Computed values

Compound; System; Functional; Largest local spin magnetic moment μ_spin [Bohr magnetons]
(010) monoclinic CeNbO₄ surface; film thickness 5.6 Å; HSE06; 0.920